According to DFT (r2SCAN), K3NaAg2H6 (space group P-3m1) has a hole effective mass in the ab plane of 1.3 m0 and a hole effective mass along the c axis of 5.8 m0. At the r2SCAN+rVV10 level, Nd₂B₆O₁₀(OH)₄·H₂O (space group C2/c) shows a b-axis hole effective mass of 4.8 m0 and a hole effective mass along the c axis of 9.1 m0. At the r2SCAN+rVV10 level, K₂SmBiSe₄ (space group P2/m) shows a hole effective mass along the a axis of 0.47 m0, a b-axis hole effective mass of 2.3 m0 and an out-of-plane hole effective mass (⊥ ab) of 14 m0. According to r2SCAN+rVV10, GeIr₂Se₅ (space group P2/m) has a hole effective mass at 2° from the a axis of 0.71 m0, an effective hole mass along a direction tilted 2° from the normal to the a–b plane of 3.3 m0 and a b-axis hole effective mass of 5.8 m0. At the r2SCAN+U level, MgNiSiO₄ olivine shows a b-axis hole effective mass of 2.1 m0, a hole effective mass along the a axis of 4.8 m0 and a hole effective mass along the c axis of 14 m0. At the DFT (r2SCAN) level, CsYTe3O8 (space group R-3) shows a hole effective mass in the ab plane of 3.4 m0 and a hole effective mass along the c axis of 6.1 m0. At the DFT (r2SCAN) level, NaZn₃F₇ (space group C2/c) shows a hole eff. mass (6° from c) of 0.88 m0, a m_h* (6° from a*) of 3.0 m0 and a b-axis hole effective mass of 4.5 m0. According to DFT (r2SCAN), AuGeAs (space group C2) has a hole eff. mass (15° from c) of 0.092 m0, a b-axis hole effective mass of 0.37 m0 and a m_h* (15° from a*) of 2.1 m0. At the DFT (r2SCAN) level, NaMgGaF₆ (space group P-31c) shows a hole effective mass in the ab plane of 27 m0 and a hole effective mass along the c axis of 11 m0. At the DFT (r2SCAN) level, BaAg(SO₄)₂ (space group P-1) shows a hole eff. mass (25° from [1−10]) of 5.5 m0, a m_h* (30° from a*) of 6.2 m0 and a hole eff. mass (2° from [011]) of 13 m0. According to r2SCAN+rVV10, C₂H₈N₄O₃ (space group P2₁/c) has a hole effective mass along the a axis of 4.6 m0, a b-axis hole effective mass of 6.7 m0 and an out-of-plane hole effective mass (⊥ ab) of 19 m0. According to r2SCAN+U+rVV10, Mn2PdO6 (space group P-31m) has a hole effective mass in the ab plane of 1.7 m0 and a hole effective mass along the c axis of 2.1 m0. At the r2SCAN+rVV10 level, Cs₃Na₂NpCl₉ (space group P-3m1) shows a hole effective mass in the ab plane of 2.5 m0. According to DFT (r2SCAN), Ba3Al2ThO8 (space group P-3m1) has a hole effective mass in the ab plane of 6.7 m0 and a hole effective mass along the c axis of 4.1 m0. According to DFT (r2SCAN), Bi₂RuO₆ (space group C2/m) has a b-axis hole effective mass of 0.51 m0, an effective hole mass along a direction tilted 19° from the normal to the a–b plane of 4.8 m0 and a hole effective mass at 19° from the a axis of 7.1 m0. At the r2SCAN+rVV10 level, Fr(NH₃)₂NH₂ (space group C222₁) shows a b-axis hole effective mass of 4.2 m0, a hole effective mass along the c axis of 10 m0 and a hole effective mass along the a axis of 14 m0. At the r2SCAN+rVV10 level, CaPb₂SnS₄ (space group P2/m) shows a [101] hole mass of 0.091 m0, a b-axis hole effective mass of 0.10 m0 and a [10−1] hole mass of 0.10 m0. According to r2SCAN+U, Mn₂Si₂O₇ (space group C2/m) has a b-axis hole effective mass of 3.3 m0, a hole effective mass at 8° from the a axis of 4.1 m0 and an effective hole mass along a direction tilted 8° from the normal to the a–b plane of 8.0 m0. At the DFT (r2SCAN) level, K₃In(AsO₄)₂ (space group C2/m) shows a hole eff. mass (19° from [101]) of 1.7 m0, a b-axis hole effective mass of 2.1 m0 and a hole eff. mass (10° from [10−1]) of 13 m0. According to DFT (r2SCAN), La₄O₃N₂ (space group C2/m) has a hole eff. mass (12° from [101]) of 1.4 m0, a b-axis hole effective mass of 2.4 m0 and a hole eff. mass (6° from [10−1]) of 6.0 m0. At the r2SCAN+rVV10 level, Cs₂PdSe₈ (space group I4₁/acd) shows a hole effective mass in the ab plane of 1.6 m0 and a hole effective mass along the c axis of 3.1 m0. According to r2SCAN+rVV10, ordered Sr₀.₅Ca₀.₅Te₀.₅Se₀.₅ (space group R3m) has a hole effective mass in the ab plane of 0.56 m0 and a hole effective mass along the c axis of 1.0 m0. According to DFT (r2SCAN), TlV2SbO8 (space group Pnma) has a hole effective mass along the a axis of 9.1 m0, a b-axis hole effective mass of 12 m0 and a hole effective mass along the c axis of 20 m0. At the DFT (r2SCAN) level, ErCu(TeO3)2Br (space group P21/c) shows a m_h* normal to the bc plane of 3.3 m0, a hole effective mass along the c axis of 13 m0 and a b-axis hole effective mass of 22 m0.